Formula	Space group	Case	Method	Remark	Result	experiment
Si	C2/m	-	DFT (PBE)	-	lattice constant a 13.93 Å; lattice constant b 3.872 Å; lattice constant c 6.369 Å; density 2.188 g/cm³; mean distance to the nearest neighbour 2.352 Å; β of the conventional cell 96.84 °	Si (phase not stated): density = 2.33 g/cm³ (77 K)
MnFe₃N	P4/mmm	-	DFT-LDA	-	computed band gap 0.00 eV	-
InAl₃P₂As₂	Pm	under biaxial strain of +0.8% in the (001) plane	DFT (PBE)	-	lowest optical phonon at the zone centre (negative if imaginary) 52.11 cm⁻¹	-
RbMn₃As₅O₁₉	Cm	-	r2SCAN meta-GGA	-	largest spin moment on one atom 2.940 μB	-
TiWNi₂Si₄	P2/m	-	DFT (PBE)	-	lattice constant a 4.573 Å; lattice constant b 3.373 Å; lattice constant c 6.968 Å; density 7.127 g/cm³; mean distance to the nearest neighbour 2.415 Å; β of the conventional cell 90.23 °	-
LiZnN	F-43m	-	DFT (PBE)	-	mean electron effective mass 0.08 electron masses	-
Ir₂PtCoSi₄	Pm	-	MACE-MPA-0 (machine-learned potential)	-	volume 14.1 Å³ per atom	-
Ga₅AlN₆	Cm	-	DFT (PBE)	-	formation energy -0.75 eV per atom	-
Ga₂TeSe	-	2D form, isotropic in-plane strain of +2%	HSE06 hybrid DFT	doubtful	electron affinity 4.09 eV	-
Pt6InSb	P4/mmm	-	PET-MAD-S 1.6 (machine-learned potential)	-	shear modulus (Hill average) 55.14 GPa; Young's modulus (Hill average) 149.5 GPa; elastic constant C11 229.9 GPa; elastic constant C12 145.8 GPa; elastic constant C13 142.9 GPa; elastic constant C33 228.4 GPa	-
V₂GaO₄	Fd3̄m	under biaxial strain of +2% in the (110) plane	AM05	-	density of states within about 0.4 eV of the Fermi level 0.675 states/eV per atom	-
AgScPt₃O₈	R3m	-	DFT (PBEsol)	-	volume 12.4 Å³ per atom	-